Calculated properties

crystal, symmetry, case, functional, remark, result
Sc4Ir7Si6, "Im-3m, cubic", "neutral silicon-site vacancy, 34-atom simulation cell, with respect to the elemental phases", r2SCAN, -, E_f 3.7 eV
SbVC2, "R3m, rhombohedral", "neutral antisite antimony on the vanadium sublattice, 28-atom simulation cell, with respect to the elemental phases", LDA, doubtful: it includes the strain energy of another functional's geometry, E_f 1.8 eV
Fe4Pt4Ni3Pd, P1, -, PBEsol, doubtful: it includes the strain energy of another functional's geometry, enthalpy of mixing ΔH_mix from the Cm end members FePtNi and FePtPd 5.253 meV atom⁻¹
Au2BrI, "Amm2, orthorhombic", "substitutional tellurium on the bromine site, sublattice concentration 1/8", r2SCAN, doubtful: it includes the strain energy of another functional's geometry, energy of substitution 1.0 eV
InGaSSe, "P6_3mc, hexagonal", "two-dimensional crystal, 1 ML", PBE+D3(BJ), -, CBM depth below vacuum 4.5 eV
YScNb2O8, P2, -, PBE, -, CBM effective mass 2.21 mₑ
ReRu3, P63/mmc, "(0001) surface, 6.5 Å film", PBE, -, workfunction 4.9 eV
Si3GeO8, "C2, monoclinic", -, PBEsol, -, mass per unit volume 2.682 g cm⁻³; mean nearest-neighbour distance 1.632 Å; lattice parameter a 7.102 Å; cell parameter along the b axis 7.097 Å; c-axis lattice parameter 6.998 Å; cell angle beta (conventional cell) 90.27 deg